Crystal  System  Method  Remark  Distance from the attacked Si to the leaving C [Å]  Distance from the attacked Si to the molecule's Br [Å]  Distance from the molecule's Br to the transferred H [Å]  Distance from the leaving C to the transferred H [Å]
amorphous SiOC (9 at.% C, no H, modeled as Si42C10O64)  reaction Si-C + HBr → Si-Br + H-C of one molecule with one Si-C bond, at one 1.88 Å bond picked for a low transition state, with the attacked Si bonded to 2 O and 2 C, and the leaving C to 4 Si at angles of 87°, 109° and 139° to the bond, in the product  r2SCAN+rVV10  the glass is a bond-switching model  2.85  2.35  2.18  1.08